## Ru-substituting Ag at the [001] symmetric tilt Σ5 (310) grain boundary in CsCl-type RuAl, substituting for Ru 3.2 Å from the boundary plane, one solute atom per 0.84 nm²
r2SCAN meta-GGA results
remark: not checked against measurements
bulk-to-segregation-site energy difference for the solute, substitutional in bulk RuAl as reference (negative = exothermic segregation): 0.25 eV